Calculated properties

Q: What does rVV10 give for TaAt4 (C2/m)?
A: The bulk modulus is 21 GPa.

Task: estimate the GGA-PBEsol result for Al1 Ca1 Cu2 (R-3m).
Answer: energy of formation -0.2 eV per atom

Task: estimate the HISS result for the (010) surface of Ag2In2GeO6 (C2/m) (9.5 Å film) (remark: doubtful: it includes the strain energy of another functional's geometry).
Answer: surface energy 1.1 J/m²

Q: What does rMS-RPBEl give for an As1 P1 V1 W1(010) slab (Pmn21) (11.4 Å film) (remark: doubtful: it includes the strain energy of another functional's geometry)?
A: The surface energy is 2.0 J/m².

Q: What does PBE0@PBE give for Ba2HfZrO6 (Fm-3m)?
A: The calculated widest gap near the Fermi level is 5.878 eV and the calculated gap between filled and empty levels is 5.878 eV.

Q: What does r2SCAN+rVV10 give for the (010) surface of CaZnAs (C2/m) (4.2 Å film)?
A: The electron affinity is 2.8 eV.

Q: What does r²SCAN give for the (110) surface of Sr2MgAu (P4/mmm) (13.4 Å film)?
A: The mean distance to the nearest neighbour is 3.283 Å, the distance between the film's outermost nuclei is 11.07 Å and the shortest distance between two atoms is 3.124 Å.

Task: estimate the GGA-PBEsol result for Ag substituting for Pt in Ir3Pt (C2/m) (1 in 9).
Answer: density of states within about 0.4 eV of the Fermi level 1.047 states/eV per atom